Within r2SCAN, AlHf$_{2}$N (space group R$\bar{3}$m) is found to have an ab-plane ρ × λ of 16.37 10⁻¹⁶ Ω m² and a (ρλ)_c of 15.62 10⁻¹⁶ Ω m². GaPtSc (space group P$\bar{6}$m2) was studied in r2SCAN, where its ab-plane ρ × λ equals 16.30 10⁻¹⁶ Ω m² and its (ρλ)_c equals 9.921 10⁻¹⁶ Ω m². CuPt$_{2}$Zr (space group I4/mmm) was studied in r2SCAN, where its ab-plane ρ × λ equals 17.33 10⁻¹⁶ Ω m² and its (ρλ)_c equals 9.321 10⁻¹⁶ Ω m². Within TM, rock-salt ZrN (under biaxial strain of -3% in the (111) plane) is found to have an ab-plane ρ × λ of 6.960 10⁻¹⁶ Ω m², a (ρλ)_c of 6.988 10⁻¹⁶ Ω m², a strain-induced change in total energy of 30.14 meV atom⁻¹ and a half-trace of the in-plane stress tensor (compression negative) of -14.08 GPa. OsB (space group P$\bar{6}$m2) was studied in MS2, where its ab-plane ρ × λ equals 8.538 10⁻¹⁶ Ω m² and its (ρλ)_c equals 14.71 10⁻¹⁶ Ω m². Zn$_{2}$AuRu (space group P4/mmm) was studied in r2SCAN, where its ab-plane ρ × λ equals 10.12 10⁻¹⁶ Ω m² and its (ρλ)_c equals 20.36 10⁻¹⁶ Ω m². Within optB86b-vdW, MoAs (space group P-6m2) is found to have an ab-plane ρ × λ of 13.87 10⁻¹⁶ Ω m² and a (ρλ)_c of 10.50 10⁻¹⁶ Ω m². Within r2SCAN, Zr2CO (space group R-3m) (+0.5% uniaxial strain along [0001]) is found to have an ab-plane ρ × λ of 9.540 10⁻¹⁶ Ω m², a (ρλ)_c of 29.35 10⁻¹⁶ Ω m², a strain-induced change in total energy of 0.255 meV atom⁻¹ and a uniaxial stress σ (positive in tension) of 1.298 GPa. Within r2SCAN, CuWTi (space group I4mm) (constrained to the TiWAl lattice) is found to have an ab-plane ρ × λ of 9.577 10⁻¹⁶ Ω m² and a (ρλ)_c of 13.26 10⁻¹⁶ Ω m². ScAgSi (space group P-6m2) was studied in r2SCAN, where its ab-plane ρ × λ equals 17.60 10⁻¹⁶ Ω m² and its (ρλ)_c equals 9.845 10⁻¹⁶ Ω m². Al$_{3}$AuSc$_{2}$ (space group R$\bar{3}$m) was studied in PBEsol, where its ab-plane ρ × λ equals 11.93 10⁻¹⁶ Ω m², its (ρλ)_c equals 8.269 10⁻¹⁶ Ω m², its ν$_{H}$ equals 0.238, its longitudinal acoustic velocity (polycrystalline average) equals 5.830 km/s, its polycrystalline transverse sound velocity equals 3.421 km/s and its Θ$_{D}$ (elastic) equals 433.8 K. Within r2SCAN, CuPtTa (space group P$\bar{6}$m2) is found to have an ab-plane ρ × λ of 10.76 10⁻¹⁶ Ω m² and a (ρλ)_c of 6.289 10⁻¹⁶ Ω m². Within r2SCAN, AgCu (space group R-3m) (on the lattice of PtCu) is found to have an ab-plane ρ × λ of 7.308 10⁻¹⁶ Ω m² and a (ρλ)_c of 7.802 10⁻¹⁶ Ω m². Within PBEsol, Zr2VC3 (space group P-3m1) is found to have an ab-plane ρ × λ of 15.84 10⁻¹⁶ Ω m², a (ρλ)_c of 10.85 10⁻¹⁶ Ω m², a ν$_{H}$ of 0.218, a longitudinal acoustic velocity (polycrystalline average) of 8.687 km/s, a polycrystalline transverse sound velocity of 5.217 km/s and a Θ$_{D}$ (elastic) of 764.8 K. AuNiY$_{2}$C (space group P4/mmm) (constrained to the Y$_{2}$NiCuC lattice) was studied in PBEsol, where its ab-plane ρ × λ equals 15.07 10⁻¹⁶ Ω m² and its (ρλ)_c equals 7.561 10⁻¹⁶ Ω m². fcc Ca (uniaxial strain ∥ [111]: +3%) was studied in r2SCAN, where its ab-plane ρ × λ equals 12.26 10⁻¹⁶ Ω m², its (ρλ)_c equals 14.09 10⁻¹⁶ Ω m², its strain-induced change in total energy equals 4.040 meV atom⁻¹ and its uniaxial stress σ (positive in tension) equals 1.096 GPa. Within r2SCAN, Ag$_{2}$RuZr (space group I4/mmm) is found to have an ab-plane ρ × λ of 26.69 10⁻¹⁶ Ω m² and a (ρλ)_c of 15.64 10⁻¹⁶ Ω m². In$_{2}$RhAu (space group P4/mmm) (constrained to the IrRhIn$_{2}$ lattice) was studied in PBEsol, where its ab-plane ρ × λ equals 9.066 10⁻¹⁶ Ω m² and its (ρλ)_c equals 11.98 10⁻¹⁶ Ω m². Within r2SCAN, Ga3C (space group R-3m) is found to have an ab-plane ρ × λ of 10.89 10⁻¹⁶ Ω m² and a (ρλ)_c of 8.989 10⁻¹⁶ Ω m². Within r2SCAN, ZnGa$_{2}$In (space group R$\bar{3}$m) (constrained to the InGa$_{2}$Al lattice) is found to have an ab-plane ρ × λ of 6.550 10⁻¹⁶ Ω m² and a (ρλ)_c of 6.569 10⁻¹⁶ Ω m². ordered Hf$_{0.5}$Ti$_{1.5}$Cu (space group P4mm) was studied in PBEsol, where its ab-plane ρ × λ equals 15.18 10⁻¹⁶ Ω m², its (ρλ)_c equals 24.05 10⁻¹⁶ Ω m², its ν$_{H}$ equals 0.308, its longitudinal acoustic velocity (polycrystalline average) equals 5.184 km/s, its polycrystalline transverse sound velocity equals 2.729 km/s and its Θ$_{D}$ (elastic) equals 363.4 K. Within r2SCAN, Zr$_{2}$ScSi (space group I$\bar{4}$m2) is found to have an ab-plane ρ × λ of 11.53 10⁻¹⁶ Ω m² and a (ρλ)_c of 24.03 10⁻¹⁶ Ω m². Within r2SCAN, D022 Ni$_{3}$Ta (space group I4/mmm) is found to have an ab-plane ρ × λ of 12.71 10⁻¹⁶ Ω m² and a (ρλ)_c of 14.68 10⁻¹⁶ Ω m². AlZr2Ti (space group P4/mmm) was studied in PBEsol, where its ab-plane ρ × λ equals 7.768 10⁻¹⁶ Ω m² and its (ρλ)_c equals 12.35 10⁻¹⁶ Ω m².